{"formula": "3C-SiC", "sg": "F-43m", "case": "Ta on C's site, charge +3, Ta relaxed off the site, like an interstitial beside a vacancy, no free-carrier scattering, 1e20 defects/cm³", "xc": "HSE06 (partly with r2SCAN force constants) + T-matrix and Boltzmann transport", "remark": "the same calculation in r2SCAN missed its lab check on dopants that give free carriers; the defect's scattering is probably a little low; may not be converged in the phonon mesh", "reduction in lattice thermal conductivity at 300 K [%]": 79, "defect-induced thermal resistivity at 300 K [m K/kW]": 6.8}